Computed values

Calculations on Ti4NiAg (P4/mmm) (+2% biaxial strain in the (110) plane, other dimensions held) with HSE06 yield a density of states within about 0.2 eV of the Fermi energy of 0.538 states/eV per atom, a strain-induced change in total energy of 11.04 meV atom⁻¹ and an avg. in-plane stress (+ = tension) of 5.242 GPa.
Calculations on C2 N3 Ta2 W3 (No. 156) with vdW-DF3-opt2 yield a density of states within about 0.2 eV of the Fermi energy of 0.210 states/eV per atom.
With PBEsol, we obtain for Ag2 Cr1 Cu2 Te4 (No. 12) a density of states within about 0.2 eV of the Fermi energy of 0.355 states/eV per atom, a spin polarisation near the Fermi level of 22.09 % and a maximum local spin moment of 3.119 μB.
Calculations on Sc4Ag2PdAl (R-3m) with HSEsol+SOC yield a density of states within about 0.2 eV of the Fermi energy of 0.581 states/eV per atom.
With r2SCAN, we obtain for MoCrGaC (P-3m1) a density of states within about 0.2 eV of the Fermi energy of 0.691 states/eV per atom, a shear modulus (VRH average) of 106.4 GPa, a Hill-averaged Young's modulus of 270.6 GPa, a second-order elastic constant C11 of 302.1 GPa, a second-order elastic constant C12 of 96.85 GPa and a second-order elastic constant C13 of 167.6 GPa.
Calculations on Co5 Ir1 (No. 123) with LDA yield a density of states within about 0.2 eV of the Fermi energy of 1.356 states/eV per atom, a spin polarisation near the Fermi level of -30.91 %, a maximum local spin moment of 1.597 μB and an orbital contribution to the magnetic moment of the most magnetic element of 0.069 μB.
With vdW-DF-cx, we obtain for Al1 Ni4 W1 (No. 216) (in the WMn4Al lattice) a density of states within about 0.2 eV of the Fermi energy of 1.113 states/eV per atom and a spin polarisation near the Fermi level of -1.32 %.
With r²SCAN+SOC, we obtain for Nb3TaCo4 (P4/mmm) a density of states within about 0.2 eV of the Fermi energy of 0.375 states/eV per atom, a maximum local spin moment of 1.685 μB and a magnitude of the largest atomic orbital magnetic moment of 0.076 μB.
Calculations on NiVGe (I4/mmm) with WC yield a density of states within about 0.2 eV of the Fermi energy of 0.995 states/eV per atom.
With PBEsol, we obtain for CoAu2Ni2 (I4mm) a density of states within about 0.2 eV of the Fermi energy of 1.028 states/eV per atom, a spin polarisation near the Fermi level of -56.04 % and a maximum local spin moment of 1.800 μB.
Calculations on InBi (P4/nmm) (+0.8% biaxial strain in the (110) plane) with PBEsol (remark: doubtful: it relaxed to a cell whose proportions differ from the given one's by over 8%) yield a density of states within about 0.2 eV of the Fermi energy of 0.279 states/eV per atom, an average band velocity magnitude at EF of 6.545 10⁵ m/s, a strain-induced change in total energy of 0.804 meV atom⁻¹ and an avg. in-plane stress (+ = tension) of 0.525 GPa.
Calculations on Bi2 O6 Ru1 Sc1 (No. 123) with PBEsol yield a density of states within about 0.2 eV of the Fermi energy of 0.376 states/eV per atom, a spin polarisation near the Fermi level of -23.90 % and a maximum local spin moment of 0.825 μB.
Calculations on Ge3 Y1 (No. 63) ((100) plane strained biaxially by +2%, remaining dimensions unchanged) with PBEsol yield a density of states within about 0.2 eV of the Fermi energy of 0.326 states/eV per atom, a strain-induced change in total energy of 9.477 meV atom⁻¹ and an avg. in-plane stress (+ = tension) of 3.606 GPa.
With r2SCAN, we obtain for LaAgIn5 (P4/mmm) (-0.75% biaxial strain in the (001) plane) a density of states within about 0.2 eV of the Fermi energy of 0.408 states/eV per atom, a strain-induced change in total energy of 0.446 meV atom⁻¹ and an avg. in-plane stress (+ = tension) of -0.468 GPa.
Calculations on Ge4 Ir5 Ni1 (No. 6) (in the Co5NiGe4 lattice) with r2SCAN yield a density of states within about 0.2 eV of the Fermi energy of 0.581 states/eV per atom.
With MS-PBEl, we obtain for C3 Mo2 V2 (No. 160) (under 12 GPa) a density of states within about 0.2 eV of the Fermi energy of 0.548 states/eV per atom.
With HSE06, we obtain for dihafnium silicide (No. 140) (under uniaxial strain of +3% in the [100] direction) a density of states within about 0.2 eV of the Fermi energy of 0.238 states/eV per atom.
Calculations on Fe4 In1 Ti1 (No. 216) (biaxial ε∥ = +0.8%, (111) plane) with WC (remark: doubtful) yield a density of states within about 0.2 eV of the Fermi energy of 0.651 states/eV per atom, a spin polarisation near the Fermi level of 12.22 % and a maximum local spin moment of 1.796 μB.
With PBEsol, we obtain for Pb2 Sn1 Te4 Zn1 (No. 123) (under 0.5 GPa) a density of states within about 0.2 eV of the Fermi energy of 0.234 states/eV per atom.
With r²SCAN+rVV10, we obtain for Cu1 Ni2 Pd2 (No. 63) a density of states within about 0.2 eV of the Fermi energy of 1.008 states/eV per atom, a spin polarisation near the Fermi level of -72.68 % and a maximum local spin moment of 0.959 μB.
With HSE12s, we obtain for C2 W1 Zr2 (No. 127) a density of states within about 0.2 eV of the Fermi energy of 0.198 states/eV per atom.
With PBEsol, we obtain for zinc-blende molybdenum mononitride a density of states within about 0.2 eV of the Fermi energy of 1.029 states/eV per atom, an average band velocity magnitude at EF of 3.891 10⁵ m/s and an energy relative to the P63/mmc phase of 410.4 meV atom⁻¹.
With PBEsol+SOC, we obtain for Mn2 Si1 V1 (No. 123) (biaxial ε∥ = -1.5%, (001) plane) a density of states within about 0.2 eV of the Fermi energy of 0.863 states/eV per atom, a maximum local spin moment of 0.446 μB and a magnitude of the largest atomic orbital magnetic moment of 0.008 μB.
With r2SCAN, we obtain for Ge9 Pb1 (No. 119) a density of states within about 0.2 eV of the Fermi energy of 0.041 states/eV per atom.
With PBEsol, we obtain for In4 Ti5 (No. 139) (sheared by +2.25% between the [100] and [001] axes) a density of states within about 0.2 eV of the Fermi energy of 0.843 states/eV per atom, a strain-induced change in total energy of 2.145 meV atom⁻¹ and a shear stress of 1.629 GPa.
With r2SCAN, we obtain for Ag1 Hf1 Mg1 Ti1 (No. 99) a density of states within about 0.2 eV of the Fermi energy of 0.456 states/eV per atom and an average band velocity magnitude at EF of 4.090 10⁵ m/s.
With r2SCAN, we obtain for Cu1 Ga1 Pd2 (No. 123) (biaxial ε∥ = +1.6%, (001) plane) a density of states within about 0.2 eV of the Fermi energy of 0.198 states/eV per atom, an average band velocity magnitude at EF of 6.564 10⁵ m/s, a strain-induced change in total energy of 3.486 meV atom⁻¹ and an avg. in-plane stress (+ = tension) of 2.396 GPa.
Calculations on Ag3 F6 Rb1 (No. 65) (in the KAg3F6 lattice) with r2SCAN yield a density of states within about 0.2 eV of the Fermi energy of 0.416 states/eV per atom.
With PBEsol, we obtain for C1 Co2 Cr2 (No. 166) a density of states within about 0.2 eV of the Fermi energy of 1.261 states/eV per atom, a spin polarisation near the Fermi level of -16.42 % and a maximum local spin moment of 1.335 μB.
With r²SCAN+rVV10, we obtain for Al2 Bi2 Se5 (No. 164) a density of states within about 0.2 eV of the Fermi energy of 0.284 states/eV per atom.
With r2SCAN, we obtain for Mo1 N2 Ru1 (No. 166) a density of states within about 0.2 eV of the Fermi energy of 0.726 states/eV per atom and an average band velocity magnitude at EF of 4.496 10⁵ m/s.
Calculations on NiAs-type niobium monosulfide (under uniaxial strain of -1.5% in the [11-20] direction) with HSE06 yield a density of states within about 0.2 eV of the Fermi energy of 0.544 states/eV per atom, an average band velocity magnitude at EF of 6.566 10⁵ m/s, a strain-induced change in total energy of 1.838 meV atom⁻¹ and a σ_uniaxial (tensile > 0) of -2.797 GPa.